{"formula": "Si2N2O", "sg": "Cmc21, No. 36", "case": "sodium replacing silicon (Na_Si), 1/12 substitution", "xc": "r²SCAN", "ΔE_sub [eV]": 9.64}